Q: What does harmonic transition-state theory on r2SCAN+rVV10//rev-vdW-DF2 give for the dissociation of adsorbed CH3CH2OH to adsorbed CH2CH2OH and H on Rh(111) with 1.9 preadsorbed acetylacetonate ligands per nm² (1.57 nm² cell, acac: acetylacetonate) (remark: the same calculation in rev-vdW-DF2 missed its lab check on clean surfaces' barriers; any barrier to entering the layer is left out; the slab's lower magnetic state isn't used)?
A: The log10 of the reaction probability per collision from the gas (300 °C, if the layer doesn't block it) is -0.9.

Task: estimate the harmonic transition-state theory on rev-vdW-DF2 result for the dissociation of adsorbed CH3OH into adsorbed CH3O and H on O-precovered Ru(10-15) (8.9 O atoms per nm²) (lateral cell area: 1.35 nm²) (remark: this method missed its lab check on clean surfaces' barriers; the layer rearranges into a higher form than its reference, and a lower one may exist; the search may have missed a lower arrangement of the layer; any barrier to entering the layer is left out).
Answer: log10 of the reaction probability per collision from the gas (300 °C, if the layer doesn't block it) -4.8

Task: estimate the harmonic transition-state theory on rev-vdW-DF2 result for the reaction Ir(EtCp)(CO)2* → Ir(EtCp)(CO)* + CO* on Ir(111) precovered with 5.6 CO per nm² (lateral cell area: 1.61 nm²) (remark: this method missed its lab check on clean surfaces' barriers; any barrier to entering the layer is left out; may be too fast, as any rise to the separated fragments isn't counted).
Answer: log10 of the reaction probability per collision from the gas (300 °C, if the layer doesn't block it) 0.0